DFT results

Formula & Symmetry & Case & Method & Lithium interstitial migration energy along the most favorable pathway (machine-learning potential) [eV] \\
\hline
chromium(III) oxide (Cr2O3) & R-3c, rhombohedral & ion: Li, by: interstitial, directions: 1 & a learned potential (on structures that it relaxed and DFT didn't) & 2.41 \\